With HSE06 on r²SCAN+rVV10 geometries, we obtain for 2H-MoSe2 (P63/mmc) with Br on 2.08% of the Se sites (6.7×10²⁰ cm⁻³) (bulk layered crystal, periodic array of neutral dopants, at the undoped r2SCAN+rVV10 lattice, no spin-orbit coupling) (remark: not checked against measurements; unreliable, as the coarse k-mesh may polarize the carriers falsely; its carriers are neither clearly free nor bound) a VBM spin splitting (minority − majority) of 0.010 eV and a CB edge exchange splitting (minority spin minus majority spin) of 0.010 eV.
Calculations on phosphorus-doped 2H-MoSe2 (P63/mmc) at a doping level of 5.0×10²⁰ atoms/cm³ (1.56% Se-site substitution) (layered bulk crystal, periodic neutral dopants, pristine r2SCAN+rVV10 cell, no SOC) with LAK on r²SCAN+rVV10 geometries (remark: not checked against measurements) yield a VBM spin splitting (minority − majority) of 0.037 eV.